Simulation summary

reaction Mo(CH₂CHCH₂)₂* + O* → Mo(CH₂CHCH₂)* + CH₂CH(CH₂)O* on the Mo(110) surface by r²SCAN+rVV10//rev-vdW-DF2 (remark: the same calculation in rev-vdW-DF2 missed its lab check; only an estimate, as no saddle converged) => ETS − EIS, with the reactants adsorbed separately as the initial state 2.91 eV
reaction CH₃CHC(O)CHCCHCHCH* + O* → CH₃CHC(O)CHCCHCHC* + OH* on the Ru(0001) surface by r²SCAN+rVV10//rev-vdW-DF2 (remark: the same calculation in rev-vdW-DF2 missed its lab check) => ETS − EIS, with the reactants adsorbed separately as the initial state 1.57 eV
reaction CCCHO* + O* → CCCO* + OH* on the Rh(211) surface by rev-vdW-DF2 (remark: this method missed its lab check) => ETS − EIS, with the reactants adsorbed separately as the initial state 1.19 eV